Crystal, Space group, System, Functional, Remark, S adsorption energy (r2SCAN) [eV]
CoDySi₂, Cmcm, -, r2SCAN meta-GGA, −2.43 eV on another face, -2.17
Sn₄Ag₄Ba₃, Immm, "(114) facet, slab: large", r2SCAN meta-GGA, -, -1.59
D03 Mg₃La, -, "(100) facet, slab: large", r2SCAN meta-GGA, -, -3.31
TaLaSi₃, P6₃/mmc, -, r2SCAN meta-GGA, −2.91 eV on another face, -1.90
tetrapalladium sulfide, P-42₁c, (102) facet, r2SCAN meta-GGA, -, -1.523